NbPd₄Pt (Cmmm) / DFT-HSE06 / average volume per atom: 15.2 A^3/atom
Br₂CsI (R3̄m) / MACE-MPA-0 (machine-learned potential) / average volume per atom: 42.8 A^3/atom